Simulation summary

ordered In₀.₇₅Ga₀.₂₅Se [P3m1], (0001) plane strained biaxially by +2% by r2SCAN+D4 => hole eff. mass (directional harmonic avg.) 0.131 m_e
AlB₃N₂As₂ [Pmm2] by DFT-PBEsol => hole eff. mass (directional harmonic avg.) 0.300 m_e
HfGeSiN₄ [Pm] by DFT (LDA) => hole eff. mass (directional harmonic avg.) 1.337 m_e
Mg₅HgSTe₅ [Cm] by GLLB-SC (remark: doubtful) => hole eff. mass (directional harmonic avg.) 1.911 m_e
YAlO₃ (yttrium monoaluminate) [R3m] by TPSS => hole eff. mass (directional harmonic avg.) 0.753 m_e
NaLi3C2O6 [C2/m], at 12 GPa by GLLB-SC (remark: doubtful) => hole eff. mass (directional harmonic avg.) 2.150 m_e
cubic double perovskite barium yttrium niobate by rev-vdW-DF2 (remark: doubtful) => hole eff. mass (directional harmonic avg.) 1.325 m_e
GeC [P3m1], -3% biaxial strain in the (0001) plane by DFT-PBEsol => hole eff. mass (directional harmonic avg.) 0.471 m_e, E_strained − E_unstrained 35.16 meV/atom, average of the two in-plane principal stresses (tension taken as positive) -16.73 GPa
BaCaW2O8 [I-4], at 5 GPa by SCAN (remark: doubtful) => hole eff. mass (directional harmonic avg.) 1.918 m_e
SrAl₂ZrO₆ [P4/mmm] by SCAN => hole eff. mass (directional harmonic avg.) 0.810 m_e
GaTaC₂ [P6₃mc] by DFT-PBEsol (remark: doubtful) => hole eff. mass (directional harmonic avg.) 5.259 m_e
InGaCdO₄ [R3m], applied [11̄00]–[112̄0] shear of +4.5% by DFT-PBE => hole eff. mass (directional harmonic avg.) 0.900 m_e, E_strained − E_unstrained 3.421 meV/atom, shear stress 1.826 GPa
m-zirconium(IV) oxide, (001) plane strained biaxially by -1% by DFT-PBEsol (remark: doubtful) => hole eff. mass (directional harmonic avg.) 2.896 m_e
SiGeO4 [Pmn21] by PBE+U => hole eff. mass (directional harmonic avg.) 1.311 m_e
Al₅BP₆ [Cm] by DFT-PBEsol => hole eff. mass (directional harmonic avg.) 0.354 m_e, polycrystalline shear modulus in the Voigt-Reuss-Hill approximation 53.20 GPa, polycrystalline Young's modulus (Hill) 134.4 GPa
hexagonal trisodium antimonide [P6₃/mmc], +1.5% biaxial strain parallel to (0001), zero out-of-plane strain by DFT-PBEsol => hole eff. mass (directional harmonic avg.) 0.169 m_e, E_strained − E_unstrained 1.242 meV/atom, average of the two in-plane principal stresses (tension taken as positive) 0.832 GPa
YGe₂SbTe₅ [P3m1] by rev-vdW-DF2 => hole eff. mass (directional harmonic avg.) 0.169 m_e
rutile tin(IV) oxide [P4₂/mnm] by PBE+D3 => hole eff. mass (directional harmonic avg.) 1.503 m_e
Pb₂ZrSnO₆ [R3m], (0001) plane strained biaxially by +0.8% by DFT-PBE => hole eff. mass (directional harmonic avg.) 0.861 m_e
LaFe3B4O12 [R32] by revTPSS (remark: not the ground state; doubtful) => hole eff. mass (directional harmonic avg.) 2.794 m_e
AuScF₄ [Cmmm] by AM05 (remark: doubtful) => hole eff. mass (directional harmonic avg.) 2.221 m_e
GeSe (germanium(II) selenide), free-standing 2D crystal by DFT (r2SCAN) (remark: doubtful: it relaxed to a cell whose proportions differ from the given one's by over 8%) => hole eff. mass (directional harmonic avg.) 0.326 m_e
Bi₄OSe₄Te [Cm] by r2SCAN+rVV10 => hole eff. mass (directional harmonic avg.) 0.278 m_e
wurtzite MgO [P63mc], +2% biaxial strain in the (11-20) plane by DFT (LDA) => hole eff. mass (directional harmonic avg.) 0.960 m_e